{"compound": "amorphous-phase SnO2", "system": "one triplet O2 molecule", "method": "transition-state theory on rev-vdW-DF2 on r2SCAN+rVV10 geometries", "remark": "not checked against measurements; a learned potential made the glass; the search can miss sites where the gas takes an electron or reacts; uncertain by an order of magnitude or more; a real film may be far more permeable; in some cells the gas is partly an ion, which semilocal DFT favours, or some of the gas's spin passes to the glass, or a lower path may be missing, or what the saddle joins is unconfirmed, or the barrier is only a lower bound for its path, or the top is approximate, as no saddle converged, or one of the path's saddles is unconfirmed, so the barrier may be too low", "log10 of the permeability coefficient in mol/(m·s·Pa) at infinite dilution and 25 °C, median over 5 simulation cells": -79.5, "log10 of the permeability coefficient in mol/(m·s·Pa) at infinite dilution and 200 °C, median over 5 simulation cells": -55.9, "log10 of the permeability coefficient in mol/(m·s·Pa) at infinite dilution and 400 °C, median over 5 simulation cells": -44.1}
{"compound": "a-SiO_x with x = 1.5 (simulation cell: Si44O66)", "system": "one HF molecule, at one cell's bottleneck, in a ring of 14 Si and 12 O atoms, centred 3.04 Å from the nearest atom of the undisturbed glass, closest contact H to O 2.68 Å", "method": "transition-state theory on r2SCAN+rVV10", "remark": "not checked against measurements; the glass is a bond-switching model; a lower path may be missing; uncertain by an order of magnitude or more; a real film may be far more permeable", "log_10 of the 200 °C dilute-gas permeability through that cell, expressed in mol s⁻¹ m⁻¹ Pa⁻¹": -10.3, "log_10 of the 400 °C dilute-gas permeability through that cell, expressed in mol s⁻¹ m⁻¹ Pa⁻¹": -11.0, "log_10 of the 900 °C dilute-gas permeability through that cell, expressed in mol s⁻¹ m⁻¹ Pa⁻¹": -11.6}
{"compound": "amorphous-phase Nb2O5", "system": "one H2O molecule, at the bottleneck in one periodic cell, closest contact 1.69 Å between H of the gas and O of the glass, opening centred 1.93 Å from the nearest atom of the undisturbed structure", "method": "transition-state theory on r2SCAN+rVV10", "remark": "not checked against measurements; a learned potential made the glass; for the intact gas, which may also react with the glass; uncertain by an order of magnitude or more; a real film may be far more permeable", "log_10 of the 200 °C dilute-gas permeability through that cell, expressed in mol s⁻¹ m⁻¹ Pa⁻¹": -17.5, "log_10 of the 400 °C dilute-gas permeability through that cell, expressed in mol s⁻¹ m⁻¹ Pa⁻¹": -17.0}
{"compound": "amorphous GeS2", "system": "one NH3 molecule, at one cell's bottleneck, centred 2.23 Å from the nearest atom of the undisturbed glass, closest contact N to Ge 2.23 Å", "method": "transition-state theory on r2SCAN+rVV10", "remark": "not checked against measurements; a learned potential made the glass; may hold only below about 10^-7 Pa; a lower path may be missing; uncertain by an order of magnitude or more; a real film may be far more permeable", "log_10 of the 25 °C dilute-gas permeability through that cell, expressed in mol s⁻¹ m⁻¹ Pa⁻¹": -15.7}
{"compound": "amorphous-phase GeSe2", "system": "one HCl molecule", "method": "transition-state theory on PBE0-D3(BJ) on r2SCAN+rVV10 geometries", "remark": "not checked against measurements; a learned potential made the glass; uncertain by an order of magnitude or more; a real film may be far more permeable; in some cells the gas only turns or shifts at the saddle, or the barrier is only a lower bound for its path, or a lower path may be missing, or the top is approximate, as no saddle converged, or one of the path's saddles is unconfirmed, so the barrier may be too low", "log10 of the permeability coefficient in mol/(m·s·Pa) at infinite dilution and 200 °C, median over 5 simulation cells": -20.2, "log10 of the permeability coefficient in mol/(m·s·Pa) at infinite dilution and 400 °C, median over 5 simulation cells": -18.7}
{"compound": "amorphous-phase HfAl2O5", "system": "one H2 molecule", "method": "transition-state theory on r2SCAN+rVV10", "remark": "not checked against measurements; a learned potential made the glass; for the intact gas, which may also react with the glass; may be too low, as a cell with no path isn't counted; uncertain by an order of magnitude or more; a real film may be far more permeable; in some cells one of the path's saddles is unconfirmed, so the barrier may be too low", "log10 of the permeability coefficient in mol/(m·s·Pa) at infinite dilution and 25 °C, median over 4 simulation cells": -43.6, "log10 of the permeability coefficient in mol/(m·s·Pa) at infinite dilution and 200 °C, median over 4 simulation cells": -32.5, "log10 of the permeability coefficient in mol/(m·s·Pa) at infinite dilution and 400 °C, median over 4 simulation cells": -26.9}
{"compound": "amorphous SiO2 of low density", "system": "one NO molecule", "method": "transition-state theory on r2SCAN+rVV10", "remark": "not checked against measurements; the glass is a bond-switching model; the search can miss sites where the gas takes an electron or reacts; uncertain by an order of magnitude or more; a real film may be far more permeable; in some cells what the saddle joins is unconfirmed, or the top is approximate, as no saddle converged", "log10 of the permeability coefficient in mol/(m·s·Pa) at infinite dilution and 25 °C, median over 5 simulation cells": -11.2, "log10 of the permeability coefficient in mol/(m·s·Pa) at infinite dilution and 200 °C, median over 5 simulation cells": -12.1, "log10 of the permeability coefficient in mol/(m·s·Pa) at infinite dilution and 400 °C, median over 5 simulation cells": -12.5, "log10 of the permeability coefficient in mol/(m·s·Pa) at infinite dilution and 900 °C, median over 5 simulation cells": -12.8}
{"compound": "amorphous Sc2O3", "system": "one Kr atom, at one cell's bottleneck, in a ring of 5 Sc and 5 O atoms, centred 0.7 Å from the nearest atom of the undisturbed glass, closest contact Kr to Sc 2.52 Å", "method": "transition-state theory on r2SCAN+rVV10", "remark": "not checked against measurements; a learned potential made the glass; bonds of the glass change; counted from a lower form of the glass; one of the path's saddles is unconfirmed, so the barrier may be too low; a lower path may be missing; uncertain by an order of magnitude or more; a real film may be far more permeable", "log_10 of the 25 °C dilute-gas permeability through that cell, expressed in mol s⁻¹ m⁻¹ Pa⁻¹": -124.7, "log_10 of the 200 °C dilute-gas permeability through that cell, expressed in mol s⁻¹ m⁻¹ Pa⁻¹": -84.0, "log_10 of the 400 °C dilute-gas permeability through that cell, expressed in mol s⁻¹ m⁻¹ Pa⁻¹": -63.4}
{"compound": "amorphous-phase GeO2", "system": "one HF molecule, at the bottleneck in one periodic cell, closest contact 2.35 Å between H of the gas and O of the glass, opening centred 3.02 Å from the nearest atom of the undisturbed structure", "method": "transition-state theory on r2SCAN+rVV10", "remark": "not checked against measurements; a learned potential made the glass; a lower path may be missing; uncertain by an order of magnitude or more; a real film may be far more permeable", "log_10 of the 200 °C dilute-gas permeability through that cell, expressed in mol s⁻¹ m⁻¹ Pa⁻¹": -10.5, "log_10 of the 400 °C dilute-gas permeability through that cell, expressed in mol s⁻¹ m⁻¹ Pa⁻¹": -11.2}
{"compound": "amorphous GeSe", "system": "one N2 molecule, at one cell's bottleneck, in a ring of 8 Ge and 7 Se atoms, centred 2.31 Å from the nearest atom of the undisturbed glass, closest contact N to Ge 2.74 Å", "method": "transition-state theory on r2SCAN+rVV10", "remark": "not checked against measurements; a learned potential made the glass; bonds of the glass change; a lower path may be missing; uncertain by an order of magnitude or more; a real film may be far more permeable", "log_10 of the 25 °C dilute-gas permeability through that cell, expressed in mol s⁻¹ m⁻¹ Pa⁻¹": -47.4, "log_10 of the 200 °C dilute-gas permeability through that cell, expressed in mol s⁻¹ m⁻¹ Pa⁻¹": -35.5, "log_10 of the 400 °C dilute-gas permeability through that cell, expressed in mol s⁻¹ m⁻¹ Pa⁻¹": -29.4}
{"compound": "amorphous-phase Y2O3", "system": "one triplet O2 molecule", "method": "transition-state theory on r2SCAN on r2SCAN+rVV10 geometries", "remark": "not checked against measurements; a learned potential made the glass; the search can miss sites where the gas takes an electron or reacts; for the intact gas, which may also react with the glass; may be too low, as a cell with no path isn't counted; uncertain by an order of magnitude or more; a real film may be far more permeable; in some cells the gas reacts beyond the saddle, or the gas is partly an ion, which semilocal DFT favours, or some of the gas's spin passes to the glass, or a lower path may be missing, or the top is approximate, as no saddle converged, or counted from a lower form of the glass, or one of the path's saddles is unconfirmed, so the barrier may be too low, or the barrier is only a lower bound for its path", "log10 of the permeability coefficient in mol/(m·s·Pa) at infinite dilution and 25 °C, median over 3 simulation cells": -64.4, "log10 of the permeability coefficient in mol/(m·s·Pa) at infinite dilution and 200 °C, median over 3 simulation cells": -46.6, "log10 of the permeability coefficient in mol/(m·s·Pa) at infinite dilution and 400 °C, median over 3 simulation cells": -37.5}